Calculated properties

Q: What does r²SCAN give for a regular Si-N bond near the interface of Si4O5N2 on Si(001) (0.9 Å into the Si from interface 1, total charge 0, reaction: Si-N + H2 → Si-H + H-N) (remark: one path at one site in one model; not checked against measurements)?
A: The relative energy of the initial state (zero: separated neutral site and H$_{2}$ gas molecule) is 1.60 eV, the transition-state energy relative to the isolated neutral site and gas-phase H$_{2}$ is 3.05 eV and the E$_{FS}$ − E(site⁰) − E(H$_{2}$, gas) is 0.88 eV.

Task: estimate the RPBE result for a single O vacancy near where noncrystalline Al$_{2}$O$_{3}$ meets the (11$\bar{2}$0) face of ZnO (2.3 Å into the ZnO from interface 1, total charge 0, reaction: the O vacancy + H2 → 2 H on its cations) (remark: one path at one site in one model; not checked against measurements).
Answer: relative energy of the initial state (zero: separated neutral site and H$_{2}$ gas molecule) 2.31 eV and E$_{FS}$ − E(site⁰) − E(H$_{2}$, gas) 1.46 eV

Q: What does HISS give for a near-interface oxygen vacancy in the Al$_{2}$O$_{3}$/In-terminated InP(001) stack (0.1 Å into the amorphous Al2O3 from interface 1, the upper cation-terminated (001) face of InP against Al2O3, total charge 0, reaction: the O vacancy + H2 → 2 H on its cations) (remark: one path at one site in one model; not checked against measurements)?
A: The relative energy of the initial state (zero: separated neutral site and H$_{2}$ gas molecule) is 0.73 eV and the transition-state energy relative to the isolated neutral site and gas-phase H$_{2}$ is 1.75 eV.

Task: estimate the r²SCAN result for a regular Hf-O bond near the interface of HfO2 on In-terminated InP(001) (3.0 Å into the amorphous HfO2 from interface 1, the upper cation-terminated (001) face of InP against HfO2, total charge 0, reaction: Hf-O + H2 → Hf-H + H-O) (remark: one path at one site in one model; the bonds that change differ from those named; not checked against measurements).
Answer: relative energy of the initial state (zero: separated neutral site and H$_{2}$ gas molecule) 0.37 eV, transition-state energy relative to the isolated neutral site and gas-phase H$_{2}$ 0.88 eV and E$_{FS}$ − E(site⁰) − E(H$_{2}$, gas) 0.44 eV